When monoclinic Cs2W3O8F4 (C2) is calculated with r²SCAN+rVV10, the ρ is 5.81 g/cm3, the signed distance to the hull of all other phases (positive above) is 28 meV/atom and the atomisation energy per atom is 5.75 eV atom⁻¹. We ran r²SCAN+rVV10 on trigonal BaAc2GeSe2 (P-3m1) and found that its ρ is 6.63 g/cm3, its signed distance to the hull of all other phases (positive above) is 17 meV/atom and its atomisation energy per atom is 5.10 eV atom⁻¹. We ran r²SCAN on trigonal Ba3In2WO9 (P-3m1) and found that its volume per atom is 14.5 Å3/atom. We ran the study of doping limits (r²SCAN+rVV10, against HSE06's band edges) on monoclinic Cs2NdDySe2S2 (Pm) and found that its EF − EV at the p-type doping limit is -0.28 eV, its n-type Fermi-level limit below EC is -0.95 eV and its larger of the doping-limit offsets EC − E_lim(n) and E_lim(p) − EV is -0.28 eV. We ran r²SCAN on the (001) surface of Ti5NiCd2 (P4mm) and found that its surface energy σ is 0.93 J/m². We ran r²SCAN on an isolated Mn impurity in cubic Nb15MnC16 (Im-3m) and found that its solution energy E_sol of the solute is 0.77 eV, its dopant solution energy at the solubility limit is 0.89 eV, its dopant relaxation volume is -1.6 Å³ and its solute-vacancy binding energy is 0.31 eV. We ran r²SCAN+rVV10 on trigonal Al(PO3NH3)(SO4) (P3) and found that its volume per atom is 10.2 Å3/atom. We ran r²SCAN on rhombohedral BeB31ON31 (R3m) and found that its formation enthalpy is -1.34 eV atom⁻¹. When the (221) face of orthorhombic Nb4PtZn2 (Cmmm) is calculated with r²SCAN, the surface energy σ is 2.25 J/m². We ran r²SCAN on hexagonal Y3SnN (P63/mmc) and found that its maximum magnetic moment on an individual atom is 0.13 μ_B, its magnetization is 0.14 T and its abs((N_↑ − N_↓)/(N_↑ + N_↓)) at EF is 17 %. We ran r²SCAN+rVV10 on tetragonal CdAl2GeAs4 (I-42m) and found that its ρ is 4.72 g/cm3, its signed distance to the hull of all other phases (positive above) is 8 meV/atom and its atomisation energy per atom is 3.50 eV atom⁻¹. When rhombohedral CeMo6Se6S2 (R-3) is calculated with GGA-PBEsol, the net magnetization is 0.00 μB/atom. When the (111) face of half-Heusler LiMgSb is calculated with r²SCAN+rVV10 (remark: may be polar), the surface energy σ is 0.65 J/m². We ran r²SCAN on VP2O7 (I212121) and found that its formation enthalpy is -2.40 eV atom⁻¹. When trigonal In19As14Te7 (P31m) is calculated with r²SCAN, the ρ is 5.50 g/cm3, the signed distance to the hull of all other phases (positive above) is 41 meV/atom, the atomisation energy per atom is 2.91 eV atom⁻¹ and the DOS(EF) is 0.13 per eV per atom. We ran r²SCAN+rVV10 on orthorhombic SnVO4 (Cmmm) and found that its net magnetization is 0.17 μB/atom. We ran r²SCAN+U on monoclinic Cu2MgMn2O6 (C2/m) and found that its theoretical minimum direct band gap is 0.66 eV. We ran r²SCAN on tetragonal LiHg2InS4 (I-4) and found that its formation enthalpy is -0.67 eV atom⁻¹. We ran r²SCAN on monoclinic Sc8Si4S5 (C2/m) and found that its ρ is 2.93 g/cm3, its atomisation energy per atom is 5.28 eV atom⁻¹ and its DOS(EF) is 0.546 per eV per atom. We ran r²SCAN on rhombohedral SrPoO3 (R-3) and found that its ρ is 6.61 g/cm3, its signed distance to the hull of all other phases (positive above) is -21 meV/atom and its atomisation energy per atom is 4.47 eV atom⁻¹. We ran r²SCAN on the (001) face of Ruddlesden-Popper Ca4Ti3O10 and found that its surface energy σ is 0.92 J/m². When tetragonal In4Al5Sb9 (I-4m2) is calculated with HSE06 with spin-orbit coupling, the theoretical bandgap energy is 1.15 eV. We ran r²SCAN+rVV10 on tetragonal Mg4P2IBr (I-4) and found that its volume per atom is 28.2 Å3/atom. We ran r²SCAN on the (-111) face of triclinic Hf2Ta4Rh5Ir2Sb7 (P1) (remark: may be polar) and found that its surface energy σ is 1.82 J/m².